Calculated properties

At the hybrid DFT (HSE06) level, a neutral Sn-on-Ti antisite in a sheet of SnTiO3 (30-atom cell) shows an ionisation energy of 6.14 eV. According to DFT (PBEsol), the (010) surface of Sr4SbBr5 in C2/m (4.6 Å film) has an ionisation energy of 4.21 eV. According to DFT (r2SCAN), a two-dimensional (2D) nanosheet of CdSn<sub>7</sub>O<sub>8</sub> in Pmm2, #25 (2 monolayers) (remark: doubtful) has an ionisation energy of 4.81 eV. At the DFT-LDA level, the (010) face of BeZnS<sub>2</sub> in Pmn2<sub>1</sub>, #31 (7.2 Å thin film) shows an ionisation energy of 6.30 eV.